PBEsol predicts that the (001) facet of IrRh8 in I4/mmm (5.7 Å slab) has a density of states within about 0.2 eV of the Fermi energy of 1.513 states/eV per atom. optB88-vdW gives Ti2NbB4 in Immm a density of states within about 0.4 eV of the Fermi energy of 0.334 states/eV per atom.